Compound & Symmetry & System & Method & Remark & Result \\
\hline
LaCuGa & P-62m & - & DFT-PBEsol & without LO-TO splitting & highest zone-center phonon frequency 176 cm-1 \\
Yb3Si5 & P31m & Sn dopant on a Si site (Sn_Si) (3-fold site), substitution level 1/15 & DFT-HSE06 & - & density of states within about 0.4 eV of the Fermi level 0.348 states/eV per atom \\
NaAlF4 & P21/m & Zn dopant on an Al site (Zn_Al), substitution level 1/4 & DFT-PBEsol & - & calculated widest gap near the Fermi level 6.384 eV; calculated gap between filled and empty levels 0.044 eV \\
InGa4AsSb4 & Cm & - & LAK & - & calculated widest gap near the Fermi level 0.391 eV; calculated gap between filled and empty levels 0.391 eV \\
FeNi5 & Cmmm & - & HSEsol & - & calculated band gap 0.00 eV \\
Sr2Ba3CaN2Sb2 & Fmmm & - & DFT-HSE06 & doubtful: it includes the strain energy of another functional's geometry & energy of mixing from SrCa2NSb and SrBa2NSb in the P4/mmm structure 18.60 meV/atom \\
Na5H4F & R-3m & neutral native Na interstitial (Na_i), simulation box of 30 atoms & DFT (LDA) & doubtful & net spin moment of the cell 0.000 μB; largest spin moment on one atom 0.000 μB \\
Ir2Ni5Ga & Fmmm & - & SevenNet-l3i5 (machine-learned potential) & - & volume 12.1 Å³/atom \\